Computed values

CuSb2 [Pnnm] by revTPSS -> volume 22.4 Å³/atom
Tl2SbBi [I-42d] by LDA -> volume 36.8 Å³/atom
ordered BaI0.5Br1.5 [P-4m2] by r2SCAN+D3(BJ) -> volume 40.1 Å³/atom
TiZr2S2Se4 [C2/m], biaxially strained by +2.25% in the (010) plane by GFN1-xTB (tight binding) (remark: doubtful: it relaxed to a cell whose proportions differ from the given one's by over 8%) -> volume 21.9 Å³/atom
Fe2AgAl3 [P4/mmm] by PBEsol -> volume 12.9 Å³/atom
VPt5 [Cmmm] by HSEsol -> volume 14.6 Å³/atom
Hf2TiZr6Ag3 [Cmmm] by r2SCAN -> volume 21.0 Å³/atom
famatinite-type Cu3AsSe4 by PET-OMAD-S (machine-learned potential) -> volume 20.9 Å³/atom